According to PBEsol, monoclinic NiZr [P2₁/m] has a density of states within about 0.4 eV of the Fermi level of 0.821 states/eV per atom.
At the AM05 level, TaW3 [Fm-3m] shows a density of states within about 0.4 eV of the Fermi level of 0.408 states/eV per atom.
At the r2SCAN level, orthorhombic Ba₂Zn₄Si₃Ge [Amm2] shows a density of states within about 0.4 eV of the Fermi level of 0.163 states/eV per atom.
According to PBEsol, orthorhombic OsRuN₄ [Pmn2₁] (2:2 superlattice) has a density of states within about 0.4 eV of the Fermi level of 0.432 states/eV per atom, a shear modulus (Hill average) of 213.6 GPa, a Young's modulus (Hill average) of 535.8 GPa, a Poisson's ratio (Hill average) of 0.254, a longitudinal speed of sound in a polycrystal of 7.731 km/s and a transverse speed of sound in a polycrystal of 4.437 km/s.